crystal; case; method; remark; energy change on adsorption of the intact reactant (negative if bound) [eV]; product energy relative to the separated reactants [eV]
amorphous SiO2 with 4.1 OH per nm²; "etch step (*O)2SiCl2 + Cl2(g) → (*O)SiCl3 + *OCl (Cl2 breaking the Si-O back bond; once the site has reacted with 1 HCl), at the Si that starts bonded to O at 1.60, O at 1.61, Cl at 2.03 and Cl at 2.04 Å, whose 1.61 Å bond breaks, 1.45 nm² cell"; RPBE//r2SCAN+rVV10; "not checked against measurements; one patch of a glass that a learned potential made; one site of one small amorphous model; the surface is metastable, as it has a lower form"; 0.12; 1.29